Cl adatom on Co/Si-terminated CoSi(100) at an initial Si adatom coverage of 16.6 nm⁻², A = 1.56 nm² by rev-vdW-DF2 (remark: the surface itself rearranges; the layer rearranges into a lower form than its reference) -> total net Bader charge summed over the adsorbate atoms -0.74 e, ΔΦ (after minus before adsorption) 0.36 eV, maximum harmonic vibrational wavenumber of the adsorbate 327 cm-1
C2H2* → 2 CH* on Hf/N-terminated HfN(100) by rev-vdW-DF2 (remark: this method missed its lab check; the program warned about an electronic state) -> activation energy from the adsorbed reactant 2.51 eV, transition-state energy relative to the gas-phase reactant 0.72 eV